Simulation summary

Within HSE06, PtRh4Au4 (I4/mmm, tetragonal) (remark: doubtful) is found to have a formation enthalpy of 0.1 eV atom⁻¹. Within SCAN, MoSi (P213, cubic) is found to have a formation enthalpy of -0.3 eV atom⁻¹. ZrMnCo3Cu (R3m, rhombohedral) was studied in AM05 (remark: doubtful: it includes the strain energy of another functional's geometry), where its formation enthalpy equals -0.1 eV atom⁻¹. MgZnLa4N4 (Cmmm, orthorhombic) was studied in rev-vdW-DF2 (remark: doubtful: it includes the strain energy of another functional's geometry), where its formation enthalpy equals -1.1 eV atom⁻¹. Within r2SCAN, Mg4Sn3GeN8 (P1, triclinic) (remark: doubtful: two programs disagree under PBEsol) is found to have a formation enthalpy of -0.5 eV atom⁻¹. AlSnGe2C3N (Pm) was studied in HSE06, where its formation enthalpy equals 0.2 eV atom⁻¹. Within r2SCAN, Sr7CaAs4 (C2/m, monoclinic) is found to have a formation enthalpy of -1.1 eV atom⁻¹. Within PBEsol, Ag2GaBSe2S2 (C2, monoclinic) is found to have a formation enthalpy of -0.3 eV atom⁻¹. CuNb5 (Cmmm, orthorhombic) was studied in HSE06, where its formation enthalpy equals 0.1 eV atom⁻¹. In2Ga2BAs5 (I-4m2) was studied in r2SCAN, where its formation enthalpy equals -0.2 eV atom⁻¹. La2Pd4PtAu3Ag2 (Pm) was studied in PBEsol, where its formation enthalpy equals -0.6 eV atom⁻¹. Within HSE06, Cu2SnSb (R3m, rhombohedral) (remark: doubtful: it includes the strain energy of another functional's geometry) is found to have a formation enthalpy of 0.1 eV atom⁻¹. Within PBEsol, BaEu4Sc (P4/mmm, tetragonal) is found to have a formation enthalpy of 0.1 eV atom⁻¹. Within PBEsol, ZrPdTe4 (P-3m1, trigonal) is found to have a formation enthalpy of -0.6 eV atom⁻¹. TlPbFCl2 (P21/m, monoclinic) was studied in SCAN (remark: doubtful: it includes the strain energy of another functional's geometry), where its formation enthalpy equals -1.5 eV atom⁻¹. HgMg3Te4 (P-43m, cubic) was studied in LAK, where its formation enthalpy equals -0.7 eV atom⁻¹. Within PET-OMat-S (machine-learned potential), NaLi2GaI4 (I4/mmm, tetragonal) is found to have a formation enthalpy of -1.1 eV atom⁻¹. LaInSe3 (Pnma) was studied in PBEsol, where its formation enthalpy equals -1.2 eV atom⁻¹. Sr2CdTeO6 (Fm-3m, cubic) was studied in LDA (remark: doubtful: it includes the strain energy of another functional's geometry), where its formation enthalpy equals -2.2 eV atom⁻¹. LiBaSeH (P4/nmm) was studied in PBEsol, where its formation enthalpy equals -1.1 eV atom⁻¹. Sn3Se4Te2 (C2/m, monoclinic) was studied in LDA (remark: doubtful: it includes the strain energy of another functional's geometry), where its formation enthalpy equals -0.2 eV atom⁻¹. Ba2LiAgP2 (C2/m, monoclinic) was studied in AM05 (remark: doubtful: it includes the strain energy of another functional's geometry), where its formation enthalpy equals -0.8 eV atom⁻¹. Within PBEsol, La4Ti4SiGeO18 (Cm, monoclinic) is found to have a formation enthalpy of -3.2 eV atom⁻¹. WTaNbMo3 (Cmm2, orthorhombic) was studied in HSE06, where its formation enthalpy equals -0.1 eV atom⁻¹.